PW6B95-D3(BJ) on a saddle from the learned potential OrbMol-v2 gives the gas-phase ligand-exchange reaction Ga(C2H5)3 + In(CH3)3 → Ga(C2H5)2(CH3) + In(C2H5)(CH3)2 (remark: not checked against measurements; DFT didn't confirm this saddle) a relative electronic energy ΔE of the singlet TS (separated reactants as zero) of -46.4 kJ mol⁻¹.